DFT results

compound	system	method	remark	isotropic ⁶⁹Ga hyperfine coupling [MHz]	principal ⁶⁹Ga hyperfine value (smallest in size) [MHz]	principal ⁶⁹Ga hyperfine value (middle in size) [MHz]	principal ⁶⁹Ga hyperfine value (largest in size) [MHz]
non-crystalline Ga-Zn oxide of metal composition Ga:Zn = 1:1	Ga atom (neighbours O at 1.87, 1.89, 1.92, 1.95 and 2.19 Å; nearest metal Zn at 2.85 Å; 4.44 Å from the defect) at an O vacancy holding one H (charge 0; as H on metal; the missing O was bonded to 2 Ga and 1 Zn; nearest metals Ga at 1.8 Å, Ga at 1.8 Å, Ga at 3.5 Å, Zn at 3.6 Å and Zn at 3.6 Å)	r²SCAN	not checked against measurements; a learned potential made the glass; this method's Ga and In couplings were 30 to 70% too small in two measured radicals; the isotropic part lacks core polarization; this form is never the stable one in HSE06	52.1	50.9	51.4	54.1
amorphous In-Ga oxide (In:Ga = 1:2)	Ga atom (neighbours O at 1.85, 1.86, 1.89 and 1.91 Å; nearest metal Ga at 3.07 Å; 6.69 Å from the defect) at an O vacancy holding one H (charge 0; as H on metal; the missing O was bonded to 1 In and 2 Ga; nearest metals Ga at 1.7 Å, Ga at 1.9 Å, Ga at 3.0 Å, Ga at 3.2 Å and In at 3.3 Å)	HSE06 on r2SCAN geometries	not checked against measurements; a learned potential made the glass; it may ionize in a larger cell; this method's Ga and In couplings were 30 to 70% too small in two measured radicals; the isotropic part lacks core polarization; this form is never the stable one in HSE06	141	137	138	148
amorphous Ga2O3	Ga atom (neighbours O at 1.84, 1.86, 1.87 and 1.87 Å; nearest metal Ga at 2.89 Å; 6.69 Å from the defect) at an O vacancy holding one H (charge 0; as H on metal; the missing O was bonded to 3 Ga; nearest metals Ga at 2.0 Å, Ga at 2.1 Å, Ga at 2.1 Å, Ga at 3.0 Å and Ga at 3.2 Å)	LAK on r2SCAN geometries	not checked against measurements; a learned potential made the glass; the isotropic part lacks core polarization; this form is never the stable one in HSE06	59.6	57.2	57.4	64.2
amorphous Ga-Zn oxide (Ga:Zn = 2:1)	Ga atom (neighbours O at 1.89, 1.89, 1.99, 2.04 and 2.06 Å; nearest metal Ga at 2.82 Å; 2.1 Å from the defect) at an O vacancy with one H 3.0 Å away (charge 0; as H on metal; the missing O was bonded to 2 Ga and 2 Zn; the metals nearest to the vacant site are Ga at 1.9 Å, Zn at 2.1 Å, Ga at 2.1 Å, Zn at 3.2 Å and Ga at 3.2 Å)	r²SCAN	not checked against measurements; a learned potential made the glass; this method's Ga and In couplings were 30 to 70% too small in two measured radicals; the isotropic part lacks core polarization; this form is never the stable one in HSE06	72.3	67.6	68.3	80.9
amorphous InGaZnO4	Ga atom (neighbours O at 1.81, 1.88, 1.90 and 2.16 Å; nearest metal Zn at 2.98 Å; 2.13 Å from the defect) at an O vacancy with one H 3.5 Å away (charge 0; as H on metal; the missing O was bonded to 1 In, 1 Ga and 2 Zn; the metals nearest to the vacant site are Zn at 1.6 Å, Ga at 2.1 Å, Zn at 2.2 Å, Zn at 2.2 Å and Zn at 3.6 Å)	HSE06 on r2SCAN geometries	not checked against measurements; a learned potential made the glass; this method's Ga and In couplings were 30 to 70% too small in two measured radicals; the isotropic part lacks core polarization; this form is never the stable one in HSE06	212	176	179	281
amorphous In-Ga oxide (In:Ga = 1:5)	Ga atom (neighbours O at 1.89, 1.91, 1.93, 1.99 and 2.09 Å; nearest metal Ga at 2.94 Å; 4.52 Å from the defect) at an O vacancy holding one H (charge 0; as H on metal; the missing O was bonded to 3 Ga; nearest metals Ga at 1.8 Å, Ga at 2.1 Å, Ga at 2.1 Å, In at 3.2 Å and Ga at 3.4 Å)	HSE06 on r2SCAN geometries	not checked against measurements; a learned potential made the glass; it may ionize in a larger cell; this method's Ga and In couplings were 30 to 70% too small in two measured radicals; the isotropic part lacks core polarization; this form is never the stable one in HSE06	126	123	123	133
non-crystalline Ga-Zn oxide of metal composition Ga:Zn = 5:1	Ga atom (neighbours O at 1.88, 1.88 and 1.94 Å; H at 1.61 and 2.03 Å; nearest metal Ga at 3.00 Å; 1.61 Å from the defect) at an O vacancy holding two H (charge +1; as two H on metals; the missing O was bonded to 2 Ga and 1 Zn; nearest metals Ga at 1.8 Å, Ga at 2.2 Å, Zn at 2.3 Å, Ga at 2.9 Å and Ga at 3.2 Å)	LAK on r2SCAN geometries	a learned potential made the glass; the structure isn't a minimum in HSE06; the isotropic part lacks core polarization; this form is never the stable one in HSE06	-200	-173	-210	-218